First-principles data

Compound & Symmetry & Functional & Reflectance at a wavelength of 450 nm [%] & Reflectance at a wavelength of 550 nm [%] & Reflectance at a wavelength of 633 nm [%] & Reflectance at a wavelength of 650 nm [%] \\
\hline
InNiCa & C2/m & r2SCAN meta-GGA & 48 & 53 & 58 & 59 \\
ScZrCuZn & F-43m & r2SCAN meta-GGA & 38 & 42 & 49 & 51 \\